Relaxed structures from a DFT study of Re on Hf's site in HfZrO4 (P21)

They can include metastable forms and reference structures, such as a clean host or a free molecule. Learned potentials proposed many of the starting structures, and made any amorphous part.

A periodic cell (Hf15O64ReZr16, charge +3), relaxed in r2SCAN with forces of up to 0.22 eV/Å left:
96
Lattice="-0.0046 0 10.5321 10.0993 0 5.2652 -0.0023 10.1551 5.266" pbc="T T T"
O 2.039 0.584 1.87
Zr 1.202 2.562 2.512
O 2.896 3.256 3.342
O 0.132 1.27 3.832
O 5.232 1.278 3.865
O 0.181 6.403 3.858
O 0.214 3.828 4.055
O 2.799 0.776 4.512
O 7.918 0.764 4.548
O 2.831 5.86 4.537
Hf 3.886 2.55 5.1
Hf 6.242 0.017 5.416
Hf 1.169 5.106 5.432
O 2.135 8.526 5.893
O 2.22 3.324 5.988
O 7.245 3.287 5.979
O 9.981 1.181 6.333
O 4.865 1.26 6.441
O 4.87 6.353 6.459
O 4.872 3.803 6.675
O 2.191 5.876 7.143
O 2.182 0.735 7.21
O 7.234 0.736 7.172
O 7.239 5.822 7.172
Zr 6.229 2.545 7.745
Zr 1.196 2.568 7.708
Zr 6.251 7.627 7.721
Zr 1.161 7.618 7.798
Zr 3.869 5.096 8.04
Zr 8.928 5.085 8.052
Zr 3.89 10.147 8.093
O 7.93 3.274 8.618
O 2.887 8.328 8.585
O 7.988 8.341 8.621
O 2.874 3.243 8.652
O 5.074 1.272 9.132
O 0.188 6.336 9.127
O 5.236 6.356 9.11
O 0.257 1.22 9.196
O 0.181 3.788 9.31
O 5.263 3.83 9.322
O 5.244 8.904 9.31
O 0.171 8.877 9.402
O 7.827 0.778 9.828
O 2.848 5.808 9.813
O 7.912 5.832 9.827
O 2.603 0.605 9.912
Hf 3.889 7.596 10.34
Hf 3.927 2.641 10.387
Hf 8.915 2.559 10.355
Hf 8.896 7.595 10.387
Re 1.135 0.007 10.735
Hf 6.177 0.006 10.707
Hf 1.188 5.025 10.676
Hf 6.239 5.094 10.691
Hf 1.168 10.144 10.723
O 7.237 3.282 11.239
O 2.247 8.386 11.229
O 7.27 8.384 11.249
O 2.2 3.23 11.252
O 4.758 1.266 11.731
O 9.891 1.27 11.744
O 4.863 6.359 11.729
O 9.908 6.381 11.748
O 4.858 3.824 11.913
O 9.916 3.829 11.913
O 4.896 8.886 11.909
O 9.968 8.943 11.966
O 2.174 5.759 12.417
O 7.21 5.795 12.445
O 7.162 0.708 12.461
Zr 6.223 2.559 13
Zr 1.25 7.552 12.967
Zr 6.243 7.61 12.999
Zr 3.893 10.102 13.227
Zr 8.877 0.017 13.312
Zr 3.883 5.1 13.335
Zr 8.916 5.089 13.321
Zr 8.852 10.126 13.402
O 7.938 3.237 13.87
O 2.906 8.315 13.864
O 7.956 8.305 13.892
O 5.226 6.368 14.408
O 5.239 3.824 14.588
O 5.244 8.895 14.582
O 0.228 8.993 14.779
O 7.9 5.808 15.091
Hf 8.883 2.567 15.601
Hf 3.898 7.611 15.611
Hf 8.917 7.579 15.676
Hf 6.226 5.08 15.973
O 7.259 8.398 16.508
O 9.931 6.297 16.979
O 9.907 3.734 17.206
O 4.835 8.879 17.182
O 9.966 8.861 17.291

A periodic cell (Hf15O64ReZr16, charge +1, atomic moments summing to 1.9 μB), relaxed in r2SCAN with forces of up to 0.17 eV/Å left:
96
Lattice="-0.0046 0 10.5321 10.0993 0 5.2652 -0.0023 10.1551 5.266" pbc="T T T"
O 2.13 0.69 1.87
Zr 1.194 2.551 2.471
Zr 3.872 0.004 2.797
O 2.891 3.25 3.346
O 0.16 1.277 3.858
O 5.228 1.272 3.865
O 0.175 6.37 3.859
O 0.199 3.82 4.066
O 2.823 0.756 4.529
O 7.906 0.747 4.563
O 2.84 5.84 4.562
Hf 3.877 2.544 5.099
Hf 1.164 0.006 5.439
Hf 6.222 0.009 5.431
Hf 1.169 5.091 5.434
O 2.184 8.497 5.931
O 2.209 3.302 5.983
O 7.248 3.279 5.976
O 9.948 1.227 6.429
O 4.85 1.27 6.459
O 4.861 6.354 6.461
O 4.868 3.811 6.675
O 2.159 0.719 7.176
O 7.213 0.722 7.184
O 2.177 5.849 7.162
O 7.214 5.794 7.186
Zr 6.219 2.544 7.743
Zr 1.187 2.551 7.737
Zr 6.242 7.624 7.729
Zr 1.168 7.629 7.756
Zr 8.891 0.003 8.089
Zr 3.864 5.09 8.059
Zr 8.915 5.085 8.064
O 2.881 3.247 8.626
O 7.93 3.254 8.619
O 2.888 8.324 8.59
O 7.973 8.329 8.604
O 5.16 1.263 9.133
O 5.229 6.349 9.12
O 0.181 6.352 9.121
O 0.237 1.243 9.2
O 0.186 3.807 9.33
O 5.236 3.807 9.339
O 0.188 8.89 9.337
O 5.242 8.894 9.321
O 7.873 0.756 9.83
O 2.839 5.824 9.821
O 7.898 5.826 9.832
O 2.748 0.681 9.851
Hf 3.868 2.549 10.38
Hf 8.923 2.552 10.364
Hf 3.876 7.615 10.355
Hf 8.924 7.623 10.358
Hf 6.21 0.001 10.708
Hf 1.175 5.069 10.698
Hf 6.221 5.078 10.697
O 2.201 3.29 11.244
O 7.248 3.283 11.241
O 2.207 8.372 11.223
O 7.255 8.366 11.232
O 4.834 1.268 11.736
O 4.852 6.353 11.726
O 9.903 6.374 11.735
O 9.892 1.28 11.753
O 4.858 3.807 11.931
O 9.922 3.824 11.934
O 4.871 8.892 11.928
O 9.937 8.926 11.9
O 2.155 5.782 12.446
O 7.197 0.699 12.459
O 7.199 5.783 12.455
Zr 6.229 2.545 13.001
Zr 1.197 7.614 12.991
Zr 6.23 7.622 12.994
Zr 8.917 0.017 13.341
Zr 3.864 5.091 13.329
Zr 8.909 5.086 13.327
Zr 3.844 10.138 13.314
O 7.948 3.231 13.879
O 2.912 8.293 13.858
O 7.955 8.32 13.866
O 5.223 6.357 14.399
O 5.24 3.815 14.599
O 0.242 8.93 14.628
O 5.25 8.885 14.596
O 7.897 5.815 15.097
Hf 8.914 2.545 15.627
Hf 3.889 7.621 15.617
Hf 8.923 7.608 15.64
Hf 6.221 5.078 15.97
Re 1.147 10.138 16.005
O 7.247 8.36 16.494
O 9.905 6.336 16.99
O 9.904 3.778 17.206
O 4.858 8.882 17.196
O 9.922 8.885 17.213

A periodic cell (Hf15O64ReZr16, charge -1, atomic moments summing to 2 μB), relaxed in r2SCAN with forces of up to 0.13 eV/Å left:
96
Lattice="-0.0046 0 10.5321 10.0993 0 5.2652 -0.0023 10.1551 5.266" pbc="T T T"
O 2.25 0.809 1.962
Zr 1.182 2.578 2.438
Zr 3.911 0.016 2.814
O 2.897 3.23 3.334
O 0.184 1.297 3.82
O 5.245 1.275 3.877
O 0.18 6.373 3.869
O 0.199 3.837 4.056
O 2.871 0.735 4.588
O 7.868 0.736 4.572
O 2.878 5.758 4.56
Hf 3.874 2.544 5.105
Hf 1.184 0.007 5.42
Hf 1.183 5.09 5.445
Hf 6.21 0.006 5.45
O 2.193 3.276 5.949
O 2.188 8.109 5.868
O 7.243 3.255 5.965
O 9.966 1.248 6.423
O 4.843 1.277 6.48
O 4.875 6.325 6.456
O 4.868 3.802 6.682
O 2.131 0.693 7.209
O 7.201 0.704 7.192
O 2.15 5.739 7.211
O 7.207 5.777 7.187
Zr 6.219 2.533 7.745
Zr 1.156 2.551 7.726
Zr 6.232 7.609 7.73
Zr 1.189 7.661 7.696
Zr 8.919 0.028 8.063
Zr 3.854 5.055 8.078
Zr 8.917 5.094 8.063
O 2.892 3.2 8.614
O 7.939 3.247 8.597
O 7.955 8.294 8.599
O 2.898 8.353 8.605
O 5.192 1.251 9.139
O 5.224 6.336 9.121
O 0.175 6.4 9.138
O 0.199 3.866 9.331
O 0.176 8.931 9.328
O 5.258 8.884 9.325
O 5.224 3.786 9.354
O 7.881 0.756 9.813
O 2.84 5.832 9.832
O 7.891 5.794 9.824
O 2.815 0.649 9.934
Hf 8.931 2.557 10.348
Hf 8.912 7.624 10.346
Hf 3.817 2.479 10.389
Hf 3.868 7.623 10.36
Hf 6.224 0.004 10.7
Hf 1.155 5.121 10.7
Hf 6.212 5.063 10.7
O 2.204 3.345 11.231
O 7.252 3.275 11.231
O 2.185 8.346 11.225
O 7.203 8.333 11.211
O 9.916 1.268 11.643
O 4.887 1.27 11.744
O 4.84 6.344 11.719
O 9.899 6.343 11.729
O 4.872 3.798 11.949
O 9.896 3.813 11.926
O 9.772 8.829 11.912
O 4.838 8.894 11.938
O 7.218 0.719 12.45
O 7.202 5.789 12.447
O 2.133 5.797 12.471
Zr 6.244 2.555 13.006
Zr 6.228 7.633 12.981
Zr 1.177 7.653 13.032
Zr 8.925 0.014 13.329
Zr 3.849 5.071 13.314
Zr 8.923 5.115 13.333
Zr 3.807 10.148 13.378
O 2.929 8.274 13.849
O 7.907 3.315 13.898
O 7.931 8.332 13.877
O 10.087 1.419 14.208
O 5.239 6.33 14.372
O 5.229 3.807 14.606
O 5.269 8.876 14.592
O 0.205 8.95 14.668
O 7.895 5.844 15.104
Hf 8.947 2.515 15.599
Hf 3.938 7.565 15.594
Hf 8.926 7.639 15.624
Hf 6.245 5.043 15.963
Re 1.237 9.902 16.314
O 7.247 8.368 16.509
O 9.885 6.369 17.011
O 9.893 3.814 17.183
O 4.845 8.872 17.188
O 9.922 8.896 17.212

A periodic cell (Hf15O64ReZr16, charge -3), relaxed in r2SCAN with forces of up to 0.34 eV/Å left:
96
Lattice="-0.0046 0 10.5321 10.0993 0 5.2652 -0.0023 10.1551 5.266" pbc="T T T"
O 2.348 1.146 1.884
Zr 1.148 2.686 2.433
O 2.875 3.288 3.359
O 0.246 1.35 3.846
O 5.209 1.27 3.853
O 0.184 6.388 3.887
O 0.175 3.884 4.07
O 2.855 0.678 4.552
O 7.856 0.76 4.561
O 2.909 5.722 4.577
Hf 3.867 2.51 5.067
Hf 1.172 0.028 5.435
Hf 6.193 0.011 5.431
Hf 1.201 5.105 5.466
O 2.128 7.885 5.824
O 2.177 3.231 5.931
O 7.244 3.272 5.958
Re 1.363 9.852 6.062
O 9.961 1.34 6.442
O 4.837 1.269 6.467
O 4.851 6.314 6.485
O 4.869 3.787 6.698
O 2.13 0.695 7.214
O 7.228 0.721 7.163
O 7.19 5.79 7.2
O 2.125 5.626 7.259
Zr 6.242 2.509 7.736
Zr 1.161 2.571 7.73
Zr 6.208 7.63 7.748
Zr 1.197 7.665 7.668
Zr 9.051 0.046 8.012
Zr 3.702 10.063 7.959
Zr 3.816 0.014 8.14
Zr 3.865 5.036 8.113
Zr 8.9 5.138 8.084
O 2.9 3.166 8.624
O 7.937 3.274 8.596
O 2.948 8.201 8.608
O 7.945 8.3 8.607
O 0.006 1.438 8.964
O 5.229 1.262 9.122
O 5.245 6.327 9.148
O 0.158 6.417 9.163
O 0.201 3.889 9.338
O 5.248 8.88 9.313
O 5.205 3.78 9.39
O 0.163 8.948 9.371
O 7.916 0.778 9.799
O 7.886 5.801 9.843
O 2.88 0.643 9.932
O 2.858 5.821 9.862
Hf 8.934 7.646 10.349
Hf 3.775 2.448 10.434
Hf 8.935 2.566 10.353
Hf 3.885 7.624 10.384
Hf 6.261 0.014 10.68
Hf 6.21 5.046 10.72
Hf 1.145 5.182 10.705
O 7.256 3.272 11.231
O 2.199 3.452 11.22
O 2.183 8.349 11.229
O 7.197 8.334 11.204
O 4.934 1.247 11.705
O 9.91 1.288 11.665
O 4.841 6.334 11.738
O 9.883 6.334 11.745
O 9.896 3.821 11.934
O 9.736 8.82 11.913
O 4.845 8.896 11.94
O 4.879 3.78 11.992
O 7.247 0.706 12.446
O 2.119 5.827 12.501
O 7.198 5.791 12.464
Zr 6.229 2.507 13.03
Zr 6.246 7.65 12.989
Zr 1.169 7.698 13.065
Zr 3.848 5.079 13.325
Zr 8.919 5.121 13.346
Zr 8.949 0.025 13.364
O 7.903 3.317 13.885
O 2.947 8.277 13.853
O 7.931 8.334 13.881
O 5.245 6.342 14.393
O 5.224 3.806 14.625
O 5.282 8.894 14.583
O 0.208 8.947 14.675
O 7.887 5.843 15.123
Hf 8.956 2.532 15.608
Hf 3.929 7.575 15.602
Hf 8.916 7.66 15.626
Hf 6.225 5.048 15.979
O 7.246 8.368 16.518
O 9.872 6.423 17.044
O 9.861 3.895 17.169
O 4.85 8.842 17.158
O 9.921 8.926 17.228

A periodic cell (Hf15O64ReZr16, charge -2, atomic moments summing to 1 μB), relaxed in r2SCAN with forces of up to 0.18 eV/Å left:
96
Lattice="-0.0046 0 10.5321 10.0993 0 5.2652 -0.0023 10.1551 5.266" pbc="T T T"
O 2.258 1.008 1.956
Zr 1.146 2.649 2.44
O 2.882 3.262 3.342
O 0.19 1.322 3.833
O 5.209 1.259 3.838
O 0.183 6.381 3.881
O 0.178 3.865 4.068
O 2.853 0.702 4.564
O 7.86 0.744 4.565
O 2.899 5.724 4.566
Hf 3.861 2.518 5.072
Hf 1.175 0.018 5.426
Hf 6.194 0.001 5.423
Hf 1.19 5.103 5.457
O 2.116 7.921 5.823
O 2.179 3.248 5.933
Re 1.371 9.873 5.889
O 7.243 3.255 5.958
O 4.843 1.269 6.459
O 9.967 1.277 6.46
O 4.861 6.313 6.468
O 4.864 3.79 6.682
O 2.132 0.692 7.209
O 7.207 0.707 7.178
O 2.125 5.667 7.241
O 7.194 5.776 7.192
Zr 6.227 2.527 7.733
Zr 1.158 2.562 7.726
Zr 1.191 7.647 7.684
Zr 6.225 7.616 7.738
Zr 8.951 0.045 8.041
Zr 3.777 10.107 7.981
Zr 3.821 0.003 8.113
Zr 3.862 5.047 8.087
Zr 8.903 5.122 8.077
O 2.899 3.183 8.61
O 7.936 3.26 8.597
O 2.929 8.267 8.592
O 7.963 8.296 8.603
O 0.003 1.425 8.958
O 5.214 1.258 9.12
O 5.234 6.329 9.13
O 0.164 6.404 9.155
O 0.199 3.872 9.334
O 0.177 8.944 9.333
O 5.256 8.875 9.312
O 5.218 3.786 9.363
O 7.89 0.762 9.805
O 2.847 5.825 9.843
O 7.889 5.807 9.834
O 2.861 0.654 9.924
Hf 3.808 2.479 10.399
Hf 8.929 2.561 10.354
Hf 3.878 7.621 10.363
Hf 8.948 7.653 10.351
Hf 6.234 0.001 10.688
Hf 1.149 5.149 10.702
Hf 6.217 5.056 10.707
O 7.249 3.271 11.23
O 2.202 3.396 11.221
O 2.185 8.348 11.221
O 7.219 8.341 11.212
O 4.895 1.247 11.713
O 9.91 1.278 11.658
O 4.844 6.338 11.722
O 9.874 6.338 11.745
O 9.894 3.817 11.93
O 9.805 8.845 11.915
O 4.847 8.891 11.931
O 4.873 3.78 11.961
O 7.23 0.706 12.444
O 2.127 5.809 12.485
O 7.193 5.783 12.459
Zr 6.232 2.521 13.021
Zr 6.239 7.638 12.981
Zr 1.172 7.678 13.046
Zr 8.941 0.019 13.346
Zr 3.847 5.068 13.316
Zr 8.916 5.109 13.343
O 2.945 8.276 13.846
O 7.905 3.305 13.894
O 7.938 8.335 13.872
O 5.239 6.334 14.38
O 5.229 3.798 14.609
O 5.277 8.882 14.58
O 0.239 8.948 14.658
O 7.887 5.846 15.112
Hf 8.959 2.508 15.61
Hf 3.924 7.56 15.593
Hf 8.926 7.65 15.623
Hf 6.232 5.04 15.966
O 7.25 8.363 16.51
O 9.878 6.398 17.029
O 9.867 3.857 17.171
O 4.85 8.839 17.161
O 9.92 8.911 17.21

A periodic cell (Hf15O64ReZr16, atomic moments summing to 2.9 μB), relaxed in r2SCAN with forces of up to 0.15 eV/Å left:
96
Lattice="-0.0046 0 10.5321 10.0993 0 5.2652 -0.0023 10.1551 5.266" pbc="T T T"
O 2.167 0.683 1.949
Zr 1.168 2.561 2.437
Zr 3.909 0.01 2.812
O 2.887 3.23 3.318
O 0.16 1.287 3.806
O 5.235 1.283 3.865
O 0.185 6.388 3.868
O 0.197 3.836 4.047
O 2.852 0.745 4.556
O 7.863 0.751 4.551
O 2.858 5.801 4.563
Hf 3.864 2.549 5.094
Hf 1.177 0.011 5.418
Hf 6.215 0.022 5.439
Hf 1.17 5.092 5.433
O 2.19 3.294 5.94
O 2.215 8.26 5.942
O 7.238 3.272 5.957
O 9.954 1.264 6.38
O 4.841 1.282 6.464
O 4.87 6.342 6.457
O 4.863 3.813 6.672
O 2.14 0.713 7.185
O 7.206 0.729 7.182
O 2.147 5.769 7.199
O 7.21 5.793 7.181
Zr 1.156 2.561 7.717
Zr 6.22 2.551 7.731
Zr 6.244 7.62 7.731
Zr 1.193 7.588 7.784
Zr 3.823 0.003 8.07
Zr 8.899 0.021 8.058
Zr 3.866 5.075 8.067
Zr 8.918 5.105 8.059
O 2.883 3.238 8.607
O 7.928 3.271 8.597
O 2.899 8.33 8.602
O 7.966 8.311 8.605
O -0.001 1.406 8.941
O 5.175 1.268 9.129
O 5.229 6.349 9.122
O 0.171 6.368 9.143
O 5.229 3.81 9.335
O 0.188 3.857 9.326
O 0.189 8.903 9.341
O 5.255 8.894 9.328
O 7.868 0.763 9.803
O 2.833 5.837 9.825
O 7.901 5.83 9.827
O 2.771 0.708 9.87
Hf 8.919 2.561 10.339
Hf 3.841 2.533 10.364
Hf 3.877 7.622 10.364
Hf 8.93 7.642 10.357
Hf 6.208 0.019 10.697
Hf 1.159 5.095 10.704
Hf 6.222 5.082 10.692
O 2.196 3.312 11.233
O 7.241 3.287 11.222
O 2.204 8.364 11.23
O 7.262 8.382 11.238
O 9.906 1.275 11.637
O 4.832 1.275 11.736
O 4.849 6.356 11.721
O 9.901 6.367 11.737
O 4.86 3.815 11.927
O 9.892 3.824 11.918
O 4.86 8.896 11.936
O 9.942 8.88 11.957
O 7.192 0.739 12.436
O 7.198 5.802 12.442
O 2.142 5.8 12.46
Zr 6.224 2.568 12.996
Zr 6.232 7.636 12.989
Zr 1.187 7.651 13.011
Zr 8.903 0.032 13.302
Zr 3.85 5.081 13.318
Zr 8.904 5.103 13.325
O 7.893 3.317 13.881
O 2.915 8.302 13.866
O 7.95 8.338 13.868
O 5.23 6.347 14.376
O 5.216 3.819 14.597
O 5.263 8.888 14.591
O 0.212 8.973 14.651
O 7.887 5.853 15.096
Hf 8.931 2.531 15.584
Hf 3.928 7.59 15.603
Hf 8.919 7.636 15.637
Hf 6.235 5.058 15.958
Re 1.24 9.992 16.157
O 7.255 8.39 16.507
O 9.894 6.365 17.003
O 9.895 3.813 17.19
O 4.863 8.883 17.193
O 9.926 8.898 17.213

A periodic cell (Hf15O64ReZr16, charge +2, atomic moments summing to 1 μB), relaxed in r2SCAN:
96
Lattice="-0.0046 0 10.5321 10.0993 0 5.2652 -0.0023 10.1551 5.266" pbc="T T T"
O 2.053 0.597 1.871
Zr 1.179 2.562 2.495
O 2.894 3.243 3.336
O 0.143 1.275 3.851
O 5.232 1.271 3.862
O 0.176 6.381 3.858
O 0.204 3.823 4.062
O 2.809 0.764 4.513
O 2.835 5.846 4.546
O 7.913 0.755 4.559
Hf 3.879 2.545 5.096
Hf 6.236 0.01 5.424
Hf 1.17 5.098 5.435
O 2.155 8.495 5.904
O 2.217 3.317 5.982
O 7.249 3.282 5.978
O 9.977 1.224 6.405
O 4.858 1.262 6.445
O 4.866 6.35 6.456
O 4.872 3.805 6.676
O 2.176 0.732 7.181
O 7.219 0.729 7.181
O 7.226 5.81 7.175
O 2.185 5.865 7.151
Zr 6.226 2.543 7.743
Zr 1.194 2.56 7.725
Zr 6.252 7.623 7.726
Zr 1.162 7.625 7.77
Zr 3.868 5.095 8.046
Zr 8.918 5.09 8.06
Zr 3.89 10.142 8.085
O 2.88 3.251 8.638
O 7.928 3.268 8.621
O 2.886 8.323 8.589
O 7.98 8.338 8.614
O 5.103 1.27 9.132
O 0.186 6.344 9.122
O 5.232 6.353 9.113
O 0.251 1.237 9.194
O 0.183 3.798 9.323
O 5.253 3.823 9.331
O 5.24 8.898 9.319
O 0.178 8.885 9.369
O 2.641 0.644 9.847
O 7.844 0.773 9.826
O 2.845 5.813 9.819
O 7.904 5.839 9.829
Hf 3.88 7.601 10.35
Hf 3.905 2.611 10.38
Hf 8.916 2.555 10.363
Hf 8.919 7.622 10.373
Re 1.168 0.003 10.743
Hf 6.196 0.002 10.71
Hf 1.18 5.049 10.689
Hf 6.236 5.092 10.694
Hf 1.165 10.152 10.714
O 2.198 3.253 11.249
O 7.242 3.285 11.243
O 2.229 8.382 11.229
O 7.262 8.374 11.241
O 4.776 1.259 11.731
O 9.891 1.274 11.749
O 4.858 6.353 11.727
O 9.904 6.377 11.74
O 4.857 3.812 11.917
O 9.92 3.825 11.927
O 4.886 8.887 11.923
O 9.947 8.939 11.93
O 2.164 5.773 12.433
O 7.178 0.706 12.463
O 7.206 5.788 12.451
Zr 6.229 2.551 13.002
Zr 1.221 7.586 12.99
Zr 6.24 7.614 13
Zr 8.906 0.016 13.333
Zr 3.871 5.092 13.332
Zr 8.913 5.086 13.326
Zr 3.871 10.117 13.262
Zr 8.875 10.146 13.371
O 7.941 3.235 13.879
O 2.917 8.303 13.856
O 7.955 8.317 13.878
O 5.224 6.36 14.402
O 5.238 3.816 14.593
O 5.247 8.89 14.593
O 0.247 8.958 14.704
O 7.896 5.817 15.092
Hf 8.906 2.548 15.621
Hf 3.89 7.614 15.615
Hf 8.92 7.595 15.657
Hf 6.224 5.075 15.97
O 7.257 8.384 16.501
O 9.919 6.321 16.985
O 9.903 3.767 17.21
O 4.853 8.874 17.194
O 9.948 8.874 17.257

A periodic cell (Hf15O64ReZr16, charge -5), relaxed in r2SCAN with forces of up to 0.15 eV/Å left:
96
Lattice="-0.0046 0 10.5321 10.0993 0 5.2652 -0.0023 10.1551 5.266" pbc="T T T"
O 2.079 0.335 1.992
Zr 1.24 2.416 2.177
O 2.959 3.072 3.293
O 0.222 1.325 3.886
O 5.254 1.276 3.889
O 0.212 6.423 3.888
O 0.133 3.937 4.154
O 2.919 5.614 4.523
O 2.895 0.685 4.604
O 7.864 0.763 4.562
Hf 3.872 2.544 5.085
Hf 6.229 0.014 5.447
Hf 1.153 0.077 5.421
Hf 1.205 5.118 5.476
O 2.179 3.217 5.943
O 2.155 7.787 5.903
O 7.259 3.288 5.989
O 4.859 6.324 6.438
O 4.831 1.28 6.478
O 9.594 1.319 6.623
O 4.865 3.811 6.658
O 7.11 0.643 7.245
O 2.131 0.683 7.245
O 7.203 5.791 7.198
O 2.104 5.589 7.298
Zr 1.184 7.697 7.646
Zr 6.213 7.627 7.71
Zr 1.221 2.565 7.809
Zr 6.23 2.569 7.757
Zr 8.92 0.018 8.084
Zr 3.898 5.084 8.092
Zr 8.947 5.122 8.107
Zr 3.86 10.147 8.069
O 3.004 3.221 8.587
O 7.968 3.252 8.593
O 2.926 8.275 8.585
O 7.89 8.335 8.602
O 0.027 1.371 8.995
O 5.233 6.388 9.113
O 0.175 6.452 9.137
O 5.245 1.294 9.156
O 0.258 3.934 9.346
O 5.321 3.866 9.287
O 5.243 8.903 9.315
O 0.175 8.957 9.336
O 3.015 0.482 9.817
O 7.887 0.742 9.848
O 7.907 5.849 9.833
O 2.839 5.893 9.819
Hf 3.571 2.378 10.381
Hf 8.99 2.579 10.356
Hf 3.854 7.637 10.354
Hf 8.995 7.709 10.376
Hf 6.16 0.045 10.682
Re 1.239 0.963 10.691
Hf 6.242 5.051 10.691
Hf 1.162 5.234 10.755
O 7.314 3.277 11.233
O 2.164 8.41 11.202
O 7.228 8.355 11.201
O 2.509 3.808 11.454
O 9.894 1.308 11.722
O 4.85 6.324 11.67
O 9.883 6.342 11.74
O 4.785 1.285 11.774
O 4.849 8.859 11.897
O 5.044 3.832 12.003
O 9.931 3.824 11.987
O 9.797 8.824 11.982
O 7.149 0.701 12.44
O 7.237 5.802 12.457
O 2.121 6 12.493
Zr 6.263 2.557 13.038
Zr 6.217 7.591 12.972
Zr 1.136 7.777 13.038
Zr 3.726 4.939 13.184
Zr 8.877 0.011 13.319
Zr 8.963 5.128 13.333
Zr 3.905 10.142 13.328
O 2.938 8.267 13.826
O 7.946 3.317 13.896
O 7.905 8.295 13.884
O 5.215 6.31 14.329
O 0.115 8.948 14.507
O 5.247 3.793 14.615
O 5.289 8.877 14.552
O 7.907 5.837 15.122
Hf 3.872 7.532 15.542
Hf 9.018 2.574 15.632
Hf 8.906 7.677 15.609
Hf 6.231 5.048 15.949
O 7.219 8.38 16.49
O 9.858 6.454 17.041
O 9.865 8.964 17.139
O 9.948 3.92 17.179
O 4.821 8.874 17.153

A periodic cell (Hf15O64ReZr16, charge -4, atomic moments summing to 0.9 μB), relaxed in r2SCAN with forces of up to 0.60 eV/Å left:
96
Lattice="-0.0046 0 10.5321 10.0993 0 5.2652 -0.0023 10.1551 5.266" pbc="T T T"
O 2.106 0.403 2.003
Zr 1.239 2.438 2.212
O 2.958 3.088 3.3
O 0.22 1.321 3.882
O 5.264 1.267 3.885
O 0.208 6.417 3.889
O 0.138 3.925 4.123
O 2.915 5.624 4.512
O 2.898 0.687 4.596
O 7.883 0.774 4.56
Hf 3.881 2.534 5.074
Hf 6.241 0.005 5.445
Hf 1.158 0.072 5.419
Hf 1.192 5.134 5.444
O 2.177 3.222 5.923
O 2.151 7.783 5.919
O 7.263 3.281 5.979
O 4.843 6.311 6.448
O 4.841 1.272 6.47
O 9.601 1.294 6.62
O 4.858 3.795 6.672
O 7.117 0.649 7.238
O 2.138 0.716 7.218
O 7.196 5.783 7.195
O 2.08 5.567 7.289
Zr 6.238 2.55 7.743
Zr 1.191 2.618 7.717
Zr 6.216 7.617 7.718
Zr 1.178 7.676 7.658
Zr 3.889 0.005 8.058
Zr 8.923 0.003 8.079
Zr 3.869 5.074 8.092
Zr 8.944 5.126 8.098
Zr 3.881 10.137 8.079
O 2.923 3.209 8.63
O 7.943 3.267 8.597
O 2.915 8.287 8.59
O 7.884 8.347 8.605
O 0.109 1.364 9.021
O 0.164 6.439 9.141
O 5.228 6.364 9.112
O 5.268 1.286 9.155
O 5.243 3.834 9.332
O 0.267 3.92 9.325
O 0.175 8.948 9.337
O 5.239 8.893 9.323
O 3.003 0.624 9.802
O 7.899 0.737 9.847
O 7.901 5.848 9.826
O 2.828 5.903 9.806
Hf 8.978 2.575 10.338
Hf 3.724 2.462 10.405
Hf 3.849 7.637 10.359
Hf 8.991 7.71 10.377
Hf 6.187 0.021 10.686
Re 1.248 0.906 10.739
Hf 6.243 5.057 10.691
Hf 1.165 5.227 10.752
O 7.305 3.273 11.228
O 2.169 8.418 11.213
O 7.226 8.352 11.21
O 2.52 3.816 11.454
O 9.896 1.322 11.727
O 4.845 6.316 11.674
O 9.871 6.337 11.739
O 4.809 1.265 11.77
O 9.915 3.833 11.946
O 4.846 8.863 11.911
O 5.021 3.792 11.978
O 9.802 8.808 11.993
O 7.168 0.696 12.444
O 7.218 5.788 12.455
O 2.126 6.01 12.49
Zr 6.279 2.545 13.032
Zr 6.208 7.596 12.983
Zr 1.134 7.779 13.041
Zr 3.73 4.946 13.181
Zr 8.905 0.02 13.34
Zr 8.947 5.133 13.332
O 7.971 3.297 13.885
O 2.916 8.315 13.855
O 7.897 8.293 13.891
O 5.212 6.313 14.337
O 0.11 8.935 14.509
O 5.257 3.788 14.607
O 5.268 8.884 14.562
O 7.901 5.823 15.116
Hf 9.026 2.585 15.632
Hf 3.865 7.528 15.552
Hf 8.908 7.671 15.614
Hf 6.223 5.049 15.953
O 7.215 8.361 16.492
O 9.857 6.449 17.042
O 9.864 8.967 17.142
O 9.944 3.914 17.164
O 4.822 8.863 17.163
